Simulation summary

Mo$_2$WO$_9$ (space group Cmmm) was studied in PET-MAD-S 1.6 (machine-learned potential) (remark: doubtful: the cell and its end members may not have kept one structure), where its alloy formation enthalpy from the P6/mmm parent compounds WO$_3$ and MoO$_3$ equals 5.011 meV/atom. Within PBEsol+U, MoW$_2$O$_9$ (space group Cmmm) (remark: doubtful: it includes the strain energy of another functional's geometry) is found to have an alloy formation enthalpy from the P6/mmm parent compounds WO$_3$ and MoO$_3$ of 0.380 meV/atom.